Computed values

## TiPt₂NiSi₄ (space group Pm, no. 6)
rSCAN results
calculated band gap: 0.00 eV

## NiPtFe₂ (space group P4/mmm, no. 123), 2 + 2 superlattice
PBE results
volume: 12.7 Å³ per atom

## AgNbO₃ (space group R3̄c, no. 167)
PBEsol results
hole mass (harmonic mean over directions): 1.571 m_e

## HgGeSe2, sheet, two layers, turned 180°, Se over a hollow
r2SCAN results
density of states within about 0.2 eV of the Fermi level: 0.172 states/eV per atom

## Zr₄S₄SeTe₃ (space group Cm, no. 8)
PBEsol results
energy of formation: -1.26 eV per atom

## ZrSnSe₂S₂ (space group Pm, no. 6), 1 + 1 superlattice
PBEsol results
density of states within about 0.4 eV of the Fermi level: 0.202 states/eV per atom

## ordered In₀.₅Ga₀.₅S, free-standing 2D crystal, two layers, turned 180°, S over S
PBE+D3(BJ) results
calculated smallest direct gap: 1.596 eV

## Sn2TeS3 (space group C2)
r2SCAN results
volume: 32.2 Å³ per atom

## CsRbSnCl₆ (space group R3̄m, no. 166), 2 + 2 superlattice
PET-OMat-S (machine-learned potential) results
bulk modulus: 9 GPa

## FeCoPd (space group P3m1)
r2SCAN results
density of states within about 0.4 eV of the Fermi level: 0.874 states/eV per atom
spin polarisation near the Fermi level: -68.68 %
largest spin moment on one atom: 3.030 μB

## HfWN₂ (space group P6̄m2, no. 187)
PBEsol results
density of states within about 0.4 eV of the Fermi level: 0.195 states/eV per atom

## YHfC4 (space group Pmmm)
PBE results
density of states within about 0.4 eV of the Fermi level: 0.199 states/eV per atom